{"compound": "Sr3Ga", "space_group": "P4/mmm", "method": "PET-OMat-S (machine-learned potential)", "remark": "without LO-TO splitting", "ω_max(Γ) [cm-1]": 102}
{"compound": "SrZn2YTe4", "space_group": "P2/m", "method": "r2SCAN meta-GGA", "average volume per atom [Å³ per atom]": 29.8}